DFT results

1. Mg4AlNbO8 (space group F-43m): DFT-PBEsol elastic stiffness coefficient c44 96.22 GPa, Poisson's ratio (Voigt–Reuss–Hill average) 0.279, vL (polycrystal) 8.274 km s⁻¹, polycrystalline transverse sound velocity 4.584 km s⁻¹, elastic Debye temperature θD 695.4 K
2. Hg4SSeTe2 (space group P3m1, #156): PET-OMAD-S (machine-learned potential) elastic stiffness coefficient c44 10.57 GPa, Poisson's ratio (Voigt–Reuss–Hill average) 0.372, vL (polycrystal) 2.794 km s⁻¹, polycrystalline transverse sound velocity 1.262 km s⁻¹, elastic Debye temperature θD 135.2 K